Simulation summary

r2SCAN+rVV10 predicts that KWO2N [Pmc21] has a net spin moment of 0.0 μB/atom.
r2SCAN+rVV10 predicts that KGaCr2O8 [C2/m] has a mean atomic volume of 14 A^3/atom.
r2SCAN gives BiInTe3 [R3m] an optical dielectric constant of 19.39.
HISS gives Zr(SO4)2 [P-3m1] a band gap calculated with HISS of 6.50 eV and a calculated Eg^dir − Eg (HISS) of 0.04 eV.
r2SCAN+rVV10 predicts that MgZnAs4 [F222] has a net spin moment of 0.0 μB/atom.
r2SCAN+rVV10 gives ZrNiAl [P-62m] a maximum plasma frequency of 4.68 eV and a ratio of the highest to the intermediate plasma energy ħω_p of 4.2.
HSE06 predicts that Tl2YSbS4 [P2/c] has a calculated minimum vertical gap between the valence and conduction bands of 1.42 eV.
r2SCAN+rVV10 gives TlTi2O4 [Immm] a calculated electronic band gap of 0.0 eV.